Computed values

According to GGA-PBEsol, a single Co adatom on the Ru(0001) surface whose outermost layer is one-quarter Pb (remark: not checked against measurements; a lower site may have been missed; the adatom is metastable, as it's lower once it enters or rearranges the surface; the added element's arrangement is assumed) has an adatom–substrate atom exchange barrier of 1.148 eV.
According to r2SCAN+rVV10, a single W adatom on Al(111) with Pt in a quarter of its top layer (remark: not checked against measurements; the adatom is metastable, as it's lower once it enters or rearranges the surface; it may sink or react before it hops; a lower route may have been missed; the added element's arrangement is assumed) has an adatom–substrate atom exchange barrier of 0.130 eV.